DFT results

Q: What does r²SCAN give for tetragonal In$_{5}$IrTh (No. 123)?
A: The ratio of absorption cross-section to particle volume for a small sphere suspended in water at wavelengths of 400 to 700 nm is 15 μm²/μm³ and the ratio of absorption cross-section to particle volume for a small sphere suspended in water at wavelengths of 700 to 1350 nm is 6.2 μm²/μm³.

Task: estimate the r2SCAN+rVV10 result for monoclinic La$_{3}$NTeSe (No. 11).
Answer: ratio of absorption cross-section to particle volume for a small sphere suspended in water at wavelengths of 400 to 700 nm 11 μm²/μm³ and ratio of absorption cross-section to particle volume for a small sphere suspended in water at wavelengths of 700 to 1350 nm 17 μm²/μm³

Task: estimate the r²SCAN result for hexagonal Ag$_{2}$MgSr (No. 194).
Answer: ratio of absorption cross-section to particle volume for a small sphere suspended in water at wavelengths of 400 to 700 nm 39 μm²/μm³ and ratio of absorption cross-section to particle volume for a small sphere suspended in water at wavelengths of 700 to 1350 nm 5.0 μm²/μm³

Q: What does r²SCAN give for TiNbAl (P63/mmc)?
A: The ratio of absorption cross-section to particle volume for a small sphere suspended in water at wavelengths of 400 to 700 nm is 13 μm²/μm³ and the ratio of absorption cross-section to particle volume for a small sphere suspended in water at wavelengths of 700 to 1350 nm is 4.1 μm²/μm³.

Q: What does r²SCAN give for Pd5Pt6Sb (Immm)?
A: The ratio of absorption cross-section to particle volume for a small sphere suspended in water at wavelengths of 400 to 700 nm is 15 μm²/μm³ and the ratio of absorption cross-section to particle volume for a small sphere suspended in water at wavelengths of 700 to 1350 nm is 3.1 μm²/μm³.

Q: What does r²SCAN give for trigonal Al$_{2}$BaGeSi (No. 156)?
A: The ratio of absorption cross-section to particle volume for a small sphere suspended in water at wavelengths of 400 to 700 nm is 6.9 μm²/μm³ and the ratio of absorption cross-section to particle volume for a small sphere suspended in water at wavelengths of 700 to 1350 nm is 3.0 μm²/μm³.

Task: estimate the r²SCAN result for SnTa3S8 (P63mc).
Answer: ratio of absorption cross-section to particle volume for a small sphere suspended in water at wavelengths of 400 to 700 nm 18 μm²/μm³ and ratio of absorption cross-section to particle volume for a small sphere suspended in water at wavelengths of 700 to 1350 nm 9.0 μm²/μm³

Q: What does r²SCAN give for orthorhombic Sn$_{4}$Pt$_{4}$Sc$_{3}$ (No. 71)?
A: The ratio of absorption cross-section to particle volume for a small sphere suspended in water at wavelengths of 400 to 700 nm is 13 μm²/μm³ and the ratio of absorption cross-section to particle volume for a small sphere suspended in water at wavelengths of 700 to 1350 nm is 3.9 μm²/μm³.